Calculated properties

Within DD-PBE0 on HSE06 geometries, Mg on Si's site next to Si on C's site in 4H-SiC [P63mc] (4H polytype, charge +3, spin 1/2, on the quasi-cubic site of C and the quasi-cubic site of Si, about Cs symmetry) is found to have a total spin population on the C atoms of 0.28 electrons, a total spin population on the Mg atoms of 0.13 electrons and a total spin population on the Si atoms of 0.59 electrons.